Relaxed structures from a DFT study of the reaction SiHCl3* → SiHCl2* + Cl* on Si-terminated CoSi2(111) precovered with 1.8 PF3 per nm²

They can include metastable forms and reference structures, such as a clean host or a free molecule. Learned potentials proposed many of the starting structures, and made any amorphous part.

A slab (Co36F6P2Si72), relaxed in rev-vdW-DF2 with the first 54 atoms held:
116
Lattice="11.3475 0 0 -5.6737 9.8272 0 0 0 30" pbc="T T F"
Si 0 2.184 6
Si 3.783 2.184 6
Si 7.565 2.184 6
Si -1.891 5.46 6
Si 1.891 5.46 6
Si 5.674 5.46 6
Si -3.782 8.735 6
Si 0 8.735 6
Si 3.783 8.735 6
Co 1.891 1.092 6.772
Co 5.674 1.092 6.772
Co 9.456 1.092 6.772
Co 0 4.368 6.772
Co 3.783 4.368 6.772
Co 7.565 4.368 6.772
Co -1.891 7.643 6.772
Co 1.891 7.643 6.772
Co 5.674 7.643 6.772
Si 0 0 7.544
Si 3.783 0 7.544
Si 7.565 0 7.544
Si -1.891 3.276 7.544
Si 1.891 3.276 7.544
Si 5.674 3.276 7.544
Si -3.783 6.552 7.544
Si 0 6.552 7.544
Si 3.783 6.552 7.544
Si 1.891 1.092 9.088
Si 5.674 1.092 9.088
Si 9.456 1.092 9.088
Si 0 4.368 9.088
Si 3.783 4.368 9.088
Si 7.565 4.368 9.088
Si -1.891 7.643 9.088
Si 1.891 7.643 9.088
Si 5.674 7.643 9.088
Co 0 0 9.861
Co 3.783 0 9.861
Co 7.565 0 9.861
Co -1.891 3.276 9.861
Co 1.891 3.276 9.861
Co 5.674 3.276 9.861
Co -3.783 6.552 9.861
Co 0 6.552 9.861
Co 3.783 6.552 9.861
Si 0 2.184 10.633
Si 3.783 2.184 10.633
Si 7.565 2.184 10.633
Si -1.891 5.46 10.633
Si 1.891 5.46 10.633
Si 5.674 5.46 10.633
Si -3.782 8.735 10.633
Si 0 8.735 10.633
Si 3.783 8.735 10.633
Si 7.576 0.015 12.186
Si -1.877 3.268 12.174
Si 1.905 3.293 12.187
Si 5.686 3.27 12.174
Si -3.771 6.544 12.174
Si -0.007 6.534 12.186
Si 3.813 6.534 12.186
Si -1.859 9.809 12.188
Si 5.665 9.807 12.187
Co 0.013 2.176 12.916
Co 3.795 2.177 12.916
Co -3.77 8.728 12.917
Co 7.577 2.208 12.962
Co -1.906 5.437 12.962
Co 5.71 5.439 12.961
Co 1.902 5.486 12.962
Co 0.038 8.713 12.962
Co 3.765 8.712 12.962
Si 1.899 1.087 13.681
Si 5.682 1.089 13.694
Si 9.465 1.089 13.694
Si 0.007 4.362 13.694
Si 3.792 4.363 13.695
Si -1.885 7.637 13.694
Si 5.683 7.638 13.695
Si 7.57 4.364 13.762
Si 1.898 7.64 13.788
Si 0.023 2.17 15.205
Si 3.759 2.17 15.206
Si -3.783 8.763 15.206
Si 7.564 2.243 15.264
Si -1.943 5.431 15.264
Si 5.724 5.431 15.263
Si 1.89 5.482 15.275
Si 0.019 8.724 15.274
Si 3.763 8.726 15.275
Co 1.889 1.093 15.999
Co 5.672 1.093 15.991
Co 9.453 1.094 15.99
Co -0.003 4.369 15.991
Co 3.781 4.369 15.992
Co -1.893 7.644 15.991
Co 5.672 7.644 15.992
Co 7.562 4.37 16.391
Co 1.889 7.645 16.393
Si 7.563 0.108 16.645
Si -0.095 6.5 16.645
Si 3.869 6.501 16.646
Si 0.004 0.007 16.672
Si 3.771 0.007 16.674
Si -1.794 3.22 16.668
Si 5.569 3.219 16.668
Si 1.887 3.269 16.672
Si -3.785 6.671 16.668
P 7.558 4.372 18.458
P 1.883 7.649 18.462
F 7.559 3.005 19.255
F -2.605 5.055 19.254
F 6.375 5.055 19.255
F 1.883 6.281 19.255
F 0.698 8.333 19.254
F 3.067 8.333 19.255
